Computed values

1. cubic SiI4 (P-43m, no. 215): LDA frequency of the lowest Γ-point optical mode (negative values denote imaginary frequencies) 39.22 1/cm
2. rhombohedral Ta3Hf2C5 (R-3m, no. 166): PBEsol frequency of the lowest Γ-point optical mode (negative values denote imaginary frequencies) 87.75 1/cm
3. cubic BiAgCs2F6 (Fm-3m, no. 225): MACE-MPA-0 (machine-learned potential) frequency of the lowest Γ-point optical mode (negative values denote imaginary frequencies) -30.41 1/cm
4. Ge3Si (P-4m2), -1% uniaxial strain along [001]: r2SCAN frequency of the lowest Γ-point optical mode (negative values denote imaginary frequencies) 93.97 1/cm
5. orthorhombic AlInN2 (Pmn21, no. 31), at 4.5 GPa: MACE-MPA-0 (machine-learned potential) frequency of the lowest Γ-point optical mode (negative values denote imaginary frequencies) 98.25 1/cm
6. tetragonal In2PAs (P-4m2, no. 115), +2% [001] uniaxial strain, lateral dimensions fixed: GFN1-xTB (tight binding) frequency of the lowest Γ-point optical mode (negative values denote imaginary frequencies) 40.63 1/cm
7. hexagonal Rb2Te (P63/mmc, no. 194): PET-MAD-S 1.6 (machine-learned potential) frequency of the lowest Γ-point optical mode (negative values denote imaginary frequencies) 36.90 1/cm
8. hexagonal BaZrSe3 (P63/mmc): MACE-MPA-0 (machine-learned potential) frequency of the lowest Γ-point optical mode (negative values denote imaginary frequencies) -46.26 1/cm
9. Ga2AlAs2Sb (P3m1): LDA frequency of the lowest Γ-point optical mode (negative values denote imaginary frequencies) 48.08 1/cm
10. GeSi4C5 (Imm2): PET-MAD-S 1.6 (machine-learned potential) frequency of the lowest Γ-point optical mode (negative values denote imaginary frequencies) 189.6 1/cm
11. tetragonal MoLa2SbSe2 (P-4m2, no. 115): MACE-MPA-0 (machine-learned potential) frequency of the lowest Γ-point optical mode (negative values denote imaginary frequencies) 26.07 1/cm
12. cubic Li3SbO4 (P-43m, no. 215): PBE frequency of the lowest Γ-point optical mode (negative values denote imaginary frequencies) -189.2 1/cm, mean clamped-ion dielectric constant 2.131, directionally averaged long-wavelength refractive index 1.460, birefringence Δn (n_e − n_o) 0.000
13. MoSeTe, sheet, +1.5% uniaxial strain in its plane, at right angles to a shortest lattice vector: PBEsol frequency of the lowest Γ-point optical mode (negative values denote imaginary frequencies) 135.2 1/cm
14. rhombohedral AlScY2N4 (R-3m, no. 166): PET-OMat-S (machine-learned potential) frequency of the lowest Γ-point optical mode (negative values denote imaginary frequencies) 97.85 1/cm
15. rhombohedral HgMgSeTe (R3m, no. 160), uniaxial strain ∥ [1-100]: -4.5%: r2SCAN frequency of the lowest Γ-point optical mode (negative values denote imaginary frequencies) 29.37 1/cm
16. cubic InAl3P4 (P-43m, no. 215), biaxial ε_∥ = +0.5%, (001) plane: SevenNet-l3i5 (machine-learned potential) frequency of the lowest Γ-point optical mode (negative values denote imaginary frequencies) 101.2 1/cm
17. half-Heusler PdScSb (F-43m, no. 216): MACE-MPA-0 (machine-learned potential) frequency of the lowest Γ-point optical mode (negative values denote imaginary frequencies) 159.1 1/cm
18. monoclinic NbBiCa4S8 (C2/m, no. 12): PET-MAD-S 1.6 (machine-learned potential) frequency of the lowest Γ-point optical mode (negative values denote imaginary frequencies) -181.9 1/cm
19. tetragonal NbZrCN (P4/mmm, no. 123), biaxial ε_∥ = +3.6%, (001) plane: PET-OMat-S (machine-learned potential) frequency of the lowest Γ-point optical mode (negative values denote imaginary frequencies) 181.6 1/cm
20. rhombohedral GaScSe2Te (R3m, no. 160): optB88-vdW frequency of the lowest Γ-point optical mode (negative values denote imaginary frequencies) -39.03 1/cm
21. rutile NiF2 (P42/mnm, no. 136), biaxial ε_∥ = +1%, (001) plane: LDA (remark: doubtful) frequency of the lowest Γ-point optical mode (negative values denote imaginary frequencies) 122.3 1/cm
22. tetragonal TiHfPb2O6 (I4mm, no. 107): PBEsol frequency of the lowest Γ-point optical mode (negative values denote imaginary frequencies) -36.45 1/cm, mean clamped-ion dielectric constant 6.908, directionally averaged long-wavelength refractive index 2.628, birefringence Δn (n_e − n_o) -0.055
23. Zn6PAs3 (R-3m): PET-OMAD-S (machine-learned potential) frequency of the lowest Γ-point optical mode (negative values denote imaginary frequencies) -68.73 1/cm
24. NiAs-type TiS: LDA frequency of the lowest Γ-point optical mode (negative values denote imaginary frequencies) 263.5 1/cm
25. orthorhombic Pb3SnS4 (Cmmm, no. 65): LDA frequency of the lowest Γ-point optical mode (negative values denote imaginary frequencies) 46.55 1/cm
26. Si2GeSn (Pm), +3% biaxial strain in the (010) plane: PBE frequency of the lowest Γ-point optical mode (negative values denote imaginary frequencies) 48.75 1/cm
27. rhombohedral Si5C4Ge (R3m, no. 160): GFN1-xTB (tight binding) frequency of the lowest Γ-point optical mode (negative values denote imaginary frequencies) 52.79 1/cm
28. cubic CeOSe (F-43m, no. 216): PBEsol frequency of the lowest Γ-point optical mode (negative values denote imaginary frequencies) 58.53 1/cm
29. zinc blende SiGe (F-43m, no. 216), biaxial ε_∥ = -0.75%, (001) plane: Tersoff (force field) frequency of the lowest Γ-point optical mode (negative values denote imaginary frequencies) 447.3 1/cm
30. tetragonal Sn2HgPb2Te5 (P4mm, no. 99): PET-MAD-S 1.6 (machine-learned potential) frequency of the lowest Γ-point optical mode (negative values denote imaginary frequencies) -41.37 1/cm
31. antifluorite SnMg2 (Fm-3m, no. 225): PET-OMat-S (machine-learned potential) frequency of the lowest Γ-point optical mode (negative values denote imaginary frequencies) 174.4 1/cm
32. monoclinic Sn2Pb2S3Se (Cm, no. 8): SevenNet-l3i5 (machine-learned potential) frequency of the lowest Γ-point optical mode (negative values denote imaginary frequencies) 20.60 1/cm